DFT results

According to r2SCAN, Mo-site Zn in amorphous Mo2C (averaged over sites) (remark: not checked against measurements; a learned potential made the glass; some hops end in hardly any well; only 2 sites gave a value; sites were chosen for an easy hop of the host's atom) has a migration barrier into a neighboring Mo vacancy of 0.30 eV and a difference in vacancy-mediated diffusion activation energy from Mo self-diffusion, taken as barrier difference less vacancy binding energy of -1.22 eV.